{"formula": "clean GaN(10-10) surface", "case": "C atom (in C4H10AlO; bonded to 3 H and C; one of 2 alike) of reacted AlMe2(OiPr) (split into C4H10AlO (on Ga and N) and CH3 (on Ga)), θ = 1.01 nm⁻²", "xc": "r2SCAN ΔSCF on r2SCAN+rVV10 geometries", "remark": "its lab check passed, but had no case like this; other products may be lower", "binding energy E_b of the carbon 1s level with respect to the vacuum level of the surface without adsorbates (calibrated to one measured line) [eV]": 289.72}
{"formula": "a-In-Zn-O (cation ratio In:Zn = 5:1)", "case": "In atom (neighbours O at 2.07, 2.10, 2.34 and 2.52 Å; H at 1.80 Å; nearest metal In at 3.25 Å; 1.8 Å from the defect) at an O vacancy holding two H (charge 0; as two H on metals; the missing O was bonded to 2 In and 1 Zn; nearest metals Zn at 2.0 Å, In at 2.2 Å, In at 2.5 Å, Zn at 2.7 Å and In at 3.5 Å)", "xc": "HSE06 on r2SCAN geometries", "remark": "such values missed their lab check, which had only other elements; a learned potential made the glass; includes a lasting rearrangement of the glass", "C_Q (e²qQ/h) of ¹¹⁵In [MHz]": 385, "asymmetry parameter of the nuclear quadrupole interaction": 0.40}
{"formula": "freestanding Al2O3 thin film with (-201) surfaces and 4 cation layers derived from the bulk θ structure (C2/m)", "case": "indices defined for lattice constants 11.8, 2.9, 5.6 Å, nothing adsorbed", "xc": "one-shot HSE06 on r2SCAN+rVV10 orbitals and geometries", "remark": "this method missed its lab check; the k-mesh can miss a band edge", "E_vac − E_VBM(bulk) averaged over both surfaces [eV]": 8.73}
{"formula": "the reaction HCHO* → HCO* + H* on Ru(0001) precovered with 1.9 (MeCp) per nm²", "case": "1.59 nm² cell", "xc": "harmonic transition-state theory on rev-vdW-DF2", "remark": "this method missed its lab check on clean surfaces' barriers", "200 °C forward rate constant, log10(k/s⁻¹)": 11.7, "300 °C forward rate constant, log10(k/s⁻¹)": 11.9, "400 °C forward rate constant, log10(k/s⁻¹)": 12.1}
{"formula": "isolated Ta(ads) on biaxially strained Al(111) (ε = −3%, compressive)", "xc": "transition-state theory on r2SCAN+rVV10", "remark": "not checked against measurements; the adatom is metastable, as it's lower once it enters or rearranges the surface", "site-to-site jump frequency per path along the easiest direction at 25 °C [s⁻¹]": 48, "site-to-site jump frequency per path along the easiest direction at 100 °C [s⁻¹]": 7200, "site-to-site jump frequency per path along the easiest direction at 250 °C [s⁻¹]": 2.2e+06, "site-to-site jump frequency per path along the easiest direction at 400 °C [s⁻¹]": 5.2e+07}
{"formula": "bare Pt(111)", "case": "C atom (in C12H9Co2O6; bonded to 3 H and C; one of 3 alike) of reacted dicobalt hexacarbonyl tert-butylacetylene (split into C12H9Co2O6 (on Pt) and H (on Pt)), coverage 0.94 per nm²", "xc": "r2SCAN ΔSCF on r2SCAN+rVV10 geometries", "remark": "its lab check passed, but had no case like this; other products may be lower; a charge-transfer final state, so the main line may lie higher", "C 1s binding energy (referenced to the Fermi level, calibrated to one measured line) [eV]": 283.67}
{"formula": "bare amorphous InGaZnO4", "case": "etch step *GaF + HF(g) → *GaF-F + H (on 1 O), where F is shared with In (HF splitting its H-F bond; once the site has reacted with 1 HF), at a site with one Ga that starts bonded to O at 1.87, O at 1.89, O at 1.90, O at 1.94 and F at 2.20 Å, 1.16 nm² cell", "xc": "rev-vdW-DF2//r2SCAN+rVV10", "remark": "not checked against measurements; a barrierless path may exist; a higher saddle may lie on the way; one patch of a glass that a learned potential made; the reference surface relaxed to a lower form; the saddle covers only a later part of the step", "barrier height above the first point on the reaction path [eV]": 0.14, "relative TS energy (separated reactants = 0) [eV]": -0.97, "overall forward barrier (maximum energy rise between any two states in reaction order) [eV]": 0.15}
{"formula": "the reaction Ru(acac)3* → Ru(CH3C(O)CC(CH3)O)(acac)2* + H* on Al-terminated RuAl(100) precovered with 11.2 H per nm²", "case": "1.61 nm² cell, acac: acetylacetonate", "xc": "r2SCAN+rVV10//rev-vdW-DF2", "remark": "the same calculation in rev-vdW-DF2 missed its lab check on clean surfaces' barriers; the barrier may be far too high, as the path may not begin at the reactant's lowest pose; any barrier to entering the layer is left out", "apparent activation barrier, referenced to the gas-phase reactant [eV]": -2.64}
{"formula": "a-GeSe2", "case": "reaction Se-Se + CH3OH → Se-OCH3 + H-Se of one molecule with one Se-Se bond, at one 2.36 Å bond picked for a low transition state, with the attacked Se bonded to 1 Ge and 1 Se, and the leaving Se to 1 Se and 1 Ge at an angle of 101° to the bond", "xc": "transition-state theory on r2SCAN+rVV10", "remark": "not checked against measurements; a learned potential made the glass; a higher saddle may lie on the way; no tunnelling or back reaction", "log10 of the pre-exponential factor in s⁻¹ at 900 °C, including the zero-point contribution": 12.4}
{"formula": "copper", "sg": "Fm-3m, #225", "case": "foreign Bi atom on the (100) crystal face, one Bi solute per 7.6 Å of ledge, unreconstructed vicinal (9 -1 1) face with ledges along [011] and terraces 11.4 Å across, energy zero taken as Bi embedded mid-terrace in the top layer, replacing one Cu", "xc": "RPBE on rescaled PBEsol geometries", "remark": "not checked against measurements", "site energy for substitution of a step-edge Cu atom [eV]": -0.15, "site energy E_site as an adatom attached to the step edge (bulk reference for the extra host Cu atom) [eV]": -0.07, "relative energy of the adatom-on-terrace configuration (additional Cu atom taken at the bulk energy per atom) [eV]": 0.16}
{"formula": "HfO2", "sg": "Pca21", "case": "Mg on Hf's site next to N on O's site, charge +2, at a 3-fold site of O, C1 symmetry", "xc": "HSE06 at r2SCAN's lattice", "mean separation of the defect's nitrogen atom from 2 neighbouring oxygen atoms [Å]": 1.340}
{"formula": "(101) surface of α-cristobalite SiO2 with a single-silanol density of 4.9 nm⁻²", "case": "Cl atom (in C6H18BiClSbSi2; bonded to Bi; accepting an H bond from O) of the adsorbed product of the step O-BiCl2* + Sb(SiMe3)3 → O-BiCl(Sb(SiMe3)2)* + SiMe3Cl (earlier: BiCl3 binds at O-H and loses Cl as HCl), θ = 0.61 nm⁻²", "xc": "PBEsol ΔSCF on r2SCAN+rVV10 geometries", "remark": "its lab check passed, but had no case like this; the product may have lower forms; less sure, as electrons probably drifted into a level that the hole pulls down", "binding energy E_b of the chlorine 2p3/2 level with respect to the vacuum level of the surface without adsorbates (calibrated to one measured line) [eV]": 204.05}
{"formula": "a-In-Ga-O (cation ratio In:Ga = 2:1)", "case": "O atom (of a hydroxyl; neighbours In at 2.11 Å (which has 5 O), In at 2.25 Å (5 O), In at 2.31 Å (6 O); H at 0.989 Å; 0.99 Å from the defect) at interstitial H (charge +1; as a hydroxyl; nearest metals In at 2.5 Å, In at 2.6 Å, Ga at 2.6 Å, In at 2.6 Å and In at 2.7 Å), spectrum broadened by 1 eV, photon energies calibrated using the experimental ZnO peak", "xc": "LAK with a full core hole on r2SCAN geometries", "remark": "such values missed their lab check; a learned potential made the glass", "E_onset (O K-edge, σ = 0.25 Mb) [eV]": 533.67, "absorption-weighted mean photon energy ⟨E⟩ at the O K edge from 528 to 548 eV [eV]": 539.27, "E_peak (O K-edge XAS, peak 1 of 3) [eV]": 534.8, "E_peak (O K-edge XAS, 2nd of 3 peaks) [eV]": 537.3, "photon energy at the 3rd of 3 O K-edge absorption maxima [eV]": 540.1}
{"formula": "alpha-Ga2O3", "sg": "R-3c", "case": "B on Ga's site, charge +4, B relaxed off the site, no free-carrier scattering, 1e20 defects/cm³", "xc": "PBEsol (partly with r2SCAN force constants) + T-matrix and Boltzmann transport", "remark": "the same calculation in r2SCAN missed its lab check on dopants that give free carriers; rough, as an atom is too loosely held to be harmonic", "average phonon-defect scattering rate at 1.5 THz due to the mass difference only [ns⁻¹]": 0.18, "average phonon-defect scattering rate at 2 THz due to the mass difference only [ns⁻¹]": 0.56, "average phonon-defect scattering rate at 3 THz due to the mass difference only [ns⁻¹]": 2.9, "average phonon-defect scattering rate at 4 THz due to the mass difference only [ns⁻¹]": 13, "average phonon-defect scattering rate at 6 THz due to the mass difference only [ns⁻¹]": 48, "average phonon-defect scattering rate at 8 THz due to the mass difference only [ns⁻¹]": 50}
{"formula": "(OH + H)/Si0.5Ge0.5(100) (Si–OH and Ge–H on each dimer, alternate sides of the row)", "case": "Cl atom (bonded to H and 3 F) of intact adsorbed ClF3, θ = 0.82 nm⁻²", "xc": "HSE06 ΔSCF on r2SCAN+rVV10 geometries", "remark": "not checked against measurements; one random arrangement of the alloy; at best metastable, as a reacted form is lower; less sure, as electrons probably drifted into a level that the hole pulls down", "chlorine 2p3/2 core-electron binding energy shift (ΔCEBE) from Cl bonded to 3 F in gaseous ClF3 [eV]": -6.23}
{"formula": "a-Ga-Zn-O (cation ratio Ga:Zn = 1:2)", "case": "O atom (bonded to 4 Zn; 3.25 Å from the defect) at an O vacancy (charge +2; the missing O was bonded to 4 Zn; nearest metals Zn at 1.9 Å, Zn at 2.1 Å, Zn at 2.4 Å, Zn at 3.0 Å and Zn at 3.3 Å)", "xc": "HSE06 on r2SCAN geometries", "remark": "such values missed their lab check; a learned potential made the glass", "oxygen-17 quadrupolar coupling C_Q [MHz]": 2.56}
{"formula": "reaction HfCp2* → Hf(Cp)* + (Cp)* on Hf/N-terminated HfN(100)", "xc": "optB88-vdW//rev-vdW-DF2", "remark": "this method puts whole depositions too far uphill", "ΔE of reaction with adsorbates at infinite separation [eV]": 0.16}
{"formula": "2-atom Sn cluster on clean TiSi2(001) in the C54 structure", "case": "most stable cluster geometry obtained, surface reaction not included", "xc": "PBEsol", "remark": "the same calculation in r2SCAN+rVV10 missed its lab check; the program warned about an electronic state; the thin slab distorts; the surface is metastable, as it has a lower form", "mean adsorption energy per atom relative to free atoms (positive = exothermic) [eV]": 4.18}
{"formula": "polar Pca2₁ phase of HfO2 with 3.12 cat.% Sc and 3.12 cat.% V", "case": "unstressed, disorder represented by a single Hf30ScVO64 quasirandom cell", "xc": "PBEsol", "remark": "not checked against measurements", "mean optical dielectric constant": 5.29}
{"formula": "otherwise chlorine-covered, 2×1-reconstructed (001) surface of silicon", "case": "reaction GeH3SiH3(g) → GeH3* + SiH3* (dissociative adsorption) at the two atoms of one dimer (bare Si and bare Si), computational cell spanning 2.36 nm^2", "xc": "transition-state theory on HSE06-D3(BJ)//r2SCAN+rVV10", "remark": "r2SCAN+rVV10 missed its lab check on barriers; a lower path may exist", "decadic logarithm of the rate of passage over the barrier (s⁻¹ per empty site) starting from gas at 1 Torr and 400 °C": 1.8, "decadic logarithm of the rate of passage over the barrier (s⁻¹ per empty site) starting from gas at 1 Torr and 600 °C": 1.9, "decadic logarithm of the rate of passage over the barrier (s⁻¹ per empty site) starting from gas at 1 Torr and 800 °C": 1.9, "decadic logarithm of the rate of passage over the barrier (s⁻¹ per empty site) starting from gas at 1 Torr and 1000 °C": 2.0, "decadic logarithm of the unimolecular rate constant (s⁻¹) for reaction of the adsorbed complex at 400 °C": 6.4, "decadic logarithm of the unimolecular rate constant (s⁻¹) for reaction of the adsorbed complex at 600 °C": 7.9}
{"formula": "an O vacancy near the interface of amorphous Al2O3 on ZnO(11-20)", "case": "0.6 Å into the ZnO from interface 2, at a site bonded to 1 Al + 3 Zn", "xc": "HISS", "remark": "one site in one model; the same calculation in HSE06 missed its lab check", "(+2/0) charge transition level above the VBM of ZnO [eV]": 3.16}
{"formula": "(10-10)-oriented β-Si3N4 with surface concentrations of 4.5 × 10¹⁴ NH2/cm² and 4.5 × 10¹⁴ NH/cm²", "case": "O atom (bonded to N and Si of the surface) of adsorbed atomic O, θ = 0.76 nm⁻²", "xc": "r2SCAN on r2SCAN+rVV10 geometries", "remark": "at best metastable, as a reacted form is lower; a bond of the surface opens", "O Bader charge (ground state) [e]": -1.01}
{"formula": "aqueous-phase reaction of F⁻/NH4⁺ with the low-k OSG model cluster Si(CH3)2(OH)–OSi(OH)3 that breaks the Si–O bond", "case": "associative mechanism, 3 additional explicit waters, preformed etchant complex at 1 mol/L", "xc": "PBE0-D3(BJ)/SMD//B3LYP-D4", "remark": "this method missed its lab check; the change with temperature is unreliable", "common logarithm of the transition-state theory (TST) rate per bond per second with 1 molar pre-associated etchant at 80 °C": 0.4}
{"formula": "tantalum nitride", "sg": "P-62m, #189", "case": "ε structure, uniaxial tensile stress in the [10-10] direction", "xc": "r2SCAN", "E_strain at tensile strain ε = 15% [meV/atom]": 278.5, "E_strain at tensile strain ε = 17.5% [meV/atom]": 358.7, "E_strain at tensile strain ε = 20% [meV/atom]": 441.7, "E_strain at tensile strain ε = 22.5% [meV/atom]": 523.8, "E_strain at tensile strain ε = 25% [meV/atom]": 596.8}
{"formula": "ZnTe", "sg": "F-43m", "case": "Fe on Zn's site, net spin 4 μB at charge 0 and 3 μB at charge -1", "xc": "HSE06", "remark": "such barriers missed their lab check, and real ones can be far lower", "classical electron-capture energy barrier from the crossing of the configuration-coordinate curves, initial charge 0 [eV]": 0.15, "Marcus barrier for electron capture in charge state 0 [eV]": 0.14}
{"formula": "CH3O adsorbed on Rh(111) precovered with 1.9 acac per nm²", "case": "1.57 nm² cell, acac: acetylacetonate", "xc": "rev-vdW-DF2", "remark": "this method missed its lab check on clean surfaces; the clean surface's cell may differ in width", "adsorption energy relative to that on the clean surface (positive = destabilized) [eV]": -0.02}
{"formula": "the gas-phase ligand exchange Nb(N(CH3)2)5 + Si2H6 → NbH(N(CH3)2)4 + CH3N(CH3)SiH2SiH3", "xc": "ωB97X-D3(BJ)", "ΔS_rxn at 298 K and 1 bar [J/(mol K)]": 60.4, "ΔZPE of reaction [kJ mol⁻¹]": 0.6}
{"formula": "a-InGaZnO (In:Ga:Zn = 5:1:3)", "case": "In atom (bonded to 5 O at 2.02 to 2.34 Å), sample 5, generated by quenching, no defect introduced", "xc": "HSE06 on r2SCAN geometries", "remark": "such values missed their lab check, which had only other elements; a learned potential made the glass", "C_Q (e²qQ/h) of ¹¹⁵In [MHz]": -355}
{"formula": "a-InGaZnO (In:Ga:Zn = 2:1:3)", "case": "O atom (bonded to 2 In and 2 Zn; 2.72 Å from the defect) at an O vacancy holding one H (charge -1; as H on metal; the missing O was bonded to 3 In and 1 Zn; nearest metals In at 2.0 Å, Zn at 2.4 Å, In at 2.4 Å, In at 2.5 Å and Zn at 2.9 Å)", "xc": "HSE06 on r2SCAN geometries", "remark": "such values missed their lab check; a learned potential made the glass; metals trap two of the electrons, and in HSE06 such forms are almost never as stable as charge +1; includes a lasting rearrangement of the glass", "oxygen-17 quadrupolar coupling C_Q [MHz]": 2.86}
{"formula": "the reaction SiClI2* → SiClI* + I* on Si/Ti-terminated Ti5Si3(0001)", "xc": "r2SCAN+rVV10//rev-vdW-DF2", "remark": "not checked against measurements; run without spin, with rev-vdW-DF2's change with spin added; the program warned about an electronic state", "ΔE of reaction with adsorbates at infinite separation [eV]": -1.52}
{"formula": "Pd2Al3", "sg": "P-3m1, #164", "case": "freestanding NW (wire axis ∥ [10-10], D = 0.64 nm), wire stoichiometry Al9Pd6, 15 atoms in the 1D unit cell, temperature 300 K, axial current flow", "xc": "PBEsol on rescaled r2SCAN geometries", "remark": "not checked against measurements; partly reconstructed from the ideal cut", "Sharvin conductance [G₀]": 3.28, "Sharvin conductance per unit area [×10¹⁵ S/m²]": 0.783, "specific ballistic conductance (G/A) divided by its bulk value": 1.37, "(σ/τ)/(σ/τ)_bulk at equal constant τ": 0.766}
{"formula": "bare wurtzite ZnO(10-10)", "case": "ordered monolayer of the phosphonic acid C12H24F3O3P (R-PO(OH)2 → RPO3H* + H*, R = 12,12,12-trifluorododecyl, H* on a surface anion)", "xc": "BEEF-vdW on rev-vdW-DF2 geometries", "remark": "this kind of calculation missed its lab check; at one density or more, protons moved, so the layer isn't quite the equation's product", "packing density with the lowest energy per molecule among 2.39, 2.98 and 3.98 [molecules/nm²]": 2.39}